Computed values

BeCN₂ [I4̄2d, tetragonal]
functional: DFT (r2SCAN)
bulk over shear modulus: 2.04
longitudinal sound speed: 9.29 km/s
transverse sound speed: 5.06 km/s
mean sound speed: 5.64 km/s
Debye temperature: 796 K
minimum lattice thermal conductivity: 2.4 W/(m K)